Calculated properties

Q: What does LAK give for PtNiSi2 (Pmn21)?
A: The D(E) averaged from about 0.2 eV below to about 0.2 eV above EF is 0.246 states/eV per atom.

Q: What does LAK give for ZrWN2 (P4/mmm) (under 3 GPa)?
A: The D(E) averaged from about 0.2 eV below to about 0.2 eV above EF is 0.476 states/eV per atom and the average band velocity magnitude at EF is 6.295 10⁵ m/s.

Q: What does GGA-PBE give for TiTaNb2N4 (P4/mmm)?
A: The D(E) averaged from about 0.2 eV below to about 0.2 eV above EF is 0.467 states/eV per atom.

Q: What does DFT-LDA give for Ca2TiNbO6 (P4/mmm) (at the lattice parameters of Sr2TiNbO6)?
A: The D(E) averaged from about 0.2 eV below to about 0.2 eV above EF is 0.202 states/eV per atom.

Q: What does GGA-PBE give for a sheet of VO2?
A: The D(E) averaged from about 0.2 eV below to about 0.2 eV above EF is 0.494 states/eV per atom, the spin polarization near the Fermi level is 99.54 % and the max. atomic spin moment ms is 0.846 μ_B.

Task: estimate the rev-vdW-DF2 result for Ge2InSbTe5 (P3m1).
Answer: D(E) averaged from about 0.2 eV below to about 0.2 eV above EF 0.336 states/eV per atom

Task: estimate the r2SCAN meta-GGA result for PtAuZn2Ge2 (R3m).
Answer: D(E) averaged from about 0.2 eV below to about 0.2 eV above EF 0.363 states/eV per atom

Task: estimate the r2SCAN meta-GGA result for Hg3NF3 (Pm-3m).
Answer: D(E) averaged from about 0.2 eV below to about 0.2 eV above EF 0.095 states/eV per atom

Task: estimate the LDA (VWN) result for LuGaSn (Imma).
Answer: D(E) averaged from about 0.2 eV below to about 0.2 eV above EF 0.535 states/eV per atom

Q: What does GGA-PBEsol give for Ti6ZnSb (P-6m2) (under 7.5 GPa)?
A: The D(E) averaged from about 0.2 eV below to about 0.2 eV above EF is 0.827 states/eV per atom.

Task: estimate the GGA-PBE result for ZrTi3N4 (C2/m) (-1.5% uniaxial strain along [001]).
Answer: D(E) averaged from about 0.2 eV below to about 0.2 eV above EF 0.422 states/eV per atom, ΔE vs. the undeformed cell 2.679 meV per atom and uniaxial stress (+ tensile, − compressive) -5.538 GPa

Task: estimate the GGA-PBE result for Ce2Pt2CdPb (Cm) ((001) in-plane biaxial strain of +4.5%, no out-of-plane cell relaxation) (remark: doubtful: the average over energy may be far from the value at the Fermi level itself, and can even change the other way).
Answer: D(E) averaged from about 0.2 eV below to about 0.2 eV above EF 2.355 states/eV per atom and spin polarization near the Fermi level 71.25 %